DFT results

PBEsol gives CoFe7N2 in I4/mmm a bulk elastic modulus of 217 GPa.
PBEsol gives GaZnMg in F-43m a bulk elastic modulus of 57 GPa.
BEEF-vdW predicts that Ir2Cd3 in P-3m1 has a bulk elastic modulus of 103 GPa.
PET-OMAD-S (machine-learned potential) gives Ga3Al2P3As2 in R3m a bulk elastic modulus of 74 GPa.